[r²SCAN] K4ThO4(010) surface (space group C2/m), 7.5 Å thin film: ionization energy = 2.7 eV
[MS1] HfO2 (hafnia) (space group Pmn21), (100) slab, 3.4 Å thin film: ionization energy = 7.3 eV